Simulation summary

Q: What does PET-OMAD-S (machine-learned potential) give for the (100) surface of SnP (I4mm) (7.6 Å film)?
A: The surface energy is 0.75 J/m².

Q: What does EAM (force field) give for the (010) surface of Mg3Cu5 (Amm2) (17.9 Å film)?
A: The surface energy is 1.27 J/m².

Task: estimate the DFT-PBE result for the (11-20) face of Al4BiAs2Sb (R3m) (4.3 Å film).
Answer: surface energy 0.40 J/m²

Task: estimate the DFT-PBEsol result for the (110) face of TaNbC2 (P4/mmm) (6.6 Å film) (remark: doubtful: it includes the strain energy of another functional's geometry).
Answer: surface energy 1.91 J/m²

Q: What does AM05 give for the (100) face of orthorhombic nickel monosilicide (Pnma) (7.6 Å film) (remark: doubtful: it includes the strain energy of another functional's geometry)?
A: The surface energy is 2.57 J/m².

Task: estimate the DFT-PBE result for the (010) face of Be3Zn3S4Se2 (Cm) (5.6 Å film).
Answer: surface energy 0.44 J/m²

Q: What does DFT-r2SCAN give for the (010) face of Sb4SeTe5 (C2/m) (6.3 Å film) (remark: doubtful: it includes the strain energy of another functional's geometry)?
A: The surface energy is 0.44 J/m².

Task: estimate the PBE+D3(BJ) result for the (10-10) face of wurtzite cadmium selenide (11.2 Å film) (remark: doubtful: it includes the strain energy of another functional's geometry).
Answer: surface energy 0.45 J/m²

Q: What does LAK give for the (11-20) face of Cs2PtC2 (P-3m1) (11.5 Å film) (remark: doubtful: it includes the strain energy of another functional's geometry)?
A: The surface energy is 0.32 J/m².

Task: estimate the SCAN result for the (010) face of C54 titanium disilicide (10.2 Å film) (remark: doubtful: it includes the strain energy of another functional's geometry).
Answer: surface energy 2.02 J/m²

Task: estimate the DFT (LDA) result for the (11-20) face of CuPt-ordered GaAlAs2 (R3m) (6.0 Å film) (remark: doubtful: it includes the strain energy of another functional's geometry).
Answer: surface energy 0.92 J/m²

Q: What does DFT-r2SCAN give for the (100) face of Sc3GaN4 (I4/mmm) (11.2 Å film)?
A: The surface energy is 1.19 J/m².

Q: What does revTPSS give for the (100) face of GeSe2 (germanium diselenide) (Fdd2) (12.7 Å film) (remark: doubtful: it includes the strain energy of another functional's geometry)?
A: The surface energy is 0.27 J/m².

Q: What does MACE-MPA-0 (machine-learned potential) give for the (010) face of NbW4 (Fmmm) (6.7 Å film)?
A: The surface energy is 3.04 J/m².

Q: What does PBEsol+D3 give for the (010) face of Na2ZnSnO4 (C2/m) (6.3 Å film) (remark: doubtful: it includes the strain energy of another functional's geometry)?
A: The surface energy is 1.70 J/m².

Q: What does PET-OMat-S (machine-learned potential) give for the (11-20) face of GaAlAsSb (R3m) (8.3 Å film)?
A: The surface energy is 0.51 J/m².

Q: What does r²SCAN+D3(BJ) give for the (100) face of SnPbGe2 (Pmn21) (4.4 Å film) (remark: doubtful: it includes the strain energy of another functional's geometry)?
A: The surface energy is 0.68 J/m².

Q: What does SevenNet-l3i5 (machine-learned potential) give for the (100) surface of PdNiSi2 (Pmn21) (8.5 Å film)?
A: The surface energy is 1.43 J/m².

Q: What does PBE+D4 give for the (010) face of CdHg2ZnS4 (Cm) (4.1 Å film) (remark: doubtful: it includes the strain energy of another functional's geometry)?
A: The surface energy is 0.37 J/m².

Q: What does PET-OMat-S (machine-learned potential) give for the (010) face of NbW2 (Cmmm) (9.1 Å film)?
A: The surface energy is 2.84 J/m².

Q: What does PBE+D3 give for the (100) surface of Ge3Si2C (Imm2) (3.6 Å film)?
A: The surface energy is 0.89 J/m².

Task: estimate the DFT-PBEsol result for the (110) face of zincblende beryllium sulfide (15.5 Å film) (remark: doubtful: it includes the strain energy of another functional's geometry).
Answer: surface energy 0.76 J/m²

Q: What does DFT (LDA) give for the (11-20) face of B2NP (R3m) (5.8 Å film)?
A: The surface energy is 0.34 J/m².

Task: estimate the DFT-PBE result for the (010) face of W2SiGe3 (Amm2) (9.4 Å film).
Answer: surface energy 1.75 J/m²

Q: What does SevenNet-l3i5 (machine-learned potential) give for the (100) face of ZrO2 (zirconia) (Pca21) (10.6 Å film)?
A: The surface energy is 1.07 J/m².
In the lab, ZrO2 (amorphous) shows a mean surface energy of 0.7 J/m² (surface enthalpy, derived from experimental data).

Task: estimate the PBE+D3 result for the (001) face of rocksalt magnesium oxide (8.4 Å film).
Answer: surface energy 1.40 J/m²
Measurements on it find a surface energy of 1.15 J/m² ((001) face, extrapolated to 0 K).

Task: estimate the PET-OMAD-S (machine-learned potential) result for the (0001) surface of β-MoSi2 (P6222) (11.0 Å film).
Answer: surface energy 1.89 J/m²

Q: What does MACE-MPA-0 (machine-learned potential) give for the (110) face of Ta2WRu (P4/mmm) (4.5 Å film)?
A: The surface energy is 2.56 J/m².

Q: What does SevenNet-0 (machine-learned potential) give for the (100) face of BiCuSeO (P4/nmm) (9.7 Å film)?
A: The surface energy is 0.37 J/m².

Q: What does DFT (LDA) give for the (110) face of Cr3Te (Fm-3m) (4.2 Å film)?
A: The surface energy is 1.18 J/m².

Task: estimate the DFT-PBEsol result for the (10-10) face of wurtzite zinc oxide (P63mc) (5.6 Å film).
Answer: surface energy 0.92 J/m²

Q: What does DFT-PBEsol give for the (001) face of CoCu3 (C2/c) (5.3 Å film)?
A: The surface energy is 2.14 J/m².